Simulation summary

Pt7MnSi2 (space group I4/mmm, no. 139) by r²SCAN+rVV10 (remark: not the ground state; doubtful: it includes the strain energy of another functional's geometry) → ΔHf -0.67 eV/atom
InLiCa10 (space group P-1, no. 2) by r2SCAN → ΔHf -0.09 eV/atom
Hf4SeS3Te4 (space group Cm, no. 8) by LDA (remark: doubtful: it includes the strain energy of another functional's geometry) → ΔHf -1.22 eV/atom
Al2TeSSe (space group Cc, no. 9) by LDA → ΔHf -0.75 eV/atom
Hg2Fr8AsP3 (space group Pm, no. 6) by r²SCAN+D4+SOC (remark: doubtful: it includes the strain energy of another functional's geometry) → ΔHf -0.47 eV/atom
TiZrLi4O6 (space group C2, no. 5) by vdW-DF-cx → ΔHf -2.98 eV/atom
Fe3B2 (space group P4/mbm, no. 127) by PBEsol → ΔHf -0.36 eV/atom
Au5CaGe2 (space group Immm, no. 71) by r²SCAN+SOC (remark: doubtful: it includes the strain energy of another functional's geometry) → ΔHf -0.28 eV/atom
Cs2NiH4 (space group I4/mmm) by MACE-MPA-0 (machine-learned potential) → ΔHf -0.24 eV/atom
Nb3W3Al2 (space group R32) by SCAN (remark: doubtful: it includes the strain energy of another functional's geometry) → ΔHf -0.12 eV/atom
Cr7MnW4Ge2Si2 (space group Fmm2, no. 42) by PBEsol → ΔHf -0.04 eV/atom
Sn2Zn2P3As (space group C2, no. 5) by HSE06 (remark: doubtful: it includes the strain energy of another functional's geometry) → ΔHf -0.26 eV/atom